Simulation summary

With HISS, we obtain for AlGa$_4$N$_3$P$_2$(100) surface (C2) (3.8 Å film) a calculated lowest direct band-gap energy E$_{dir}$ of 0.578 eV.